| Formula | Symmetry | System | Method | V/N [A^3/atom] |
|---|---|---|---|---|
| TaSi5C5Sn | P3 | -3% uniaxial strain along [11-20] | DFT-PBE | 12 |
| Ni2AgSn intermetallic | Fm-3m | +1.5% uniaxial strain along [111] | DFT-PBEsol | 14 |
| Mn5Ga2C3 | R3m | - | DFT-PBE | 11 |
| lead scandium tin oxide PbSc2SnO6 | P4/mmm | - | PET-OMat-S (machine-learned potential) | 14 |